First-principles data

Compound	Space group	Method	Remark	Formation energy per atom [eV per atom]
Sc2CrMn2Fe	C2/m	r2SCAN+rVV10	doubtful: it includes the strain energy of another functional's geometry	0.18
monoclinic Ag1 In1 Mg1 Te3	Cm, no. 8	optPBE-vdW	-	-0.47
tetragonal C1 Hf1 N1 V1	P4/nmm, no. 129	hybrid DFT (HSE06)	doubtful: it includes the strain energy of another functional's geometry	-1.13
orthorhombic C3 Mo1 Si2	Imm2, no. 44	DFT (LDA)	doubtful: it includes the strain energy of another functional's geometry	0.26